Computed values

Q: What does DD-PBE0 on HSE06 geometries give for vanadium on the aluminum site in α-alumina (R$\bar{3}$c, No. 167) (charge -1, spin 3/2, about C3 symmetry, nucleus: Al with 6 O at 1.88 to 1.96 Å, 2.63 Å from the atom with the most spin) (remark: the isotropic part lacks core polarization)?
A: The isotropic component of the aluminum-27 hyperfine interaction is -2.02 MHz and the ²⁷Al anisotropic hyperfine constant b (A∥ = a + 2b) is 0.98 MHz.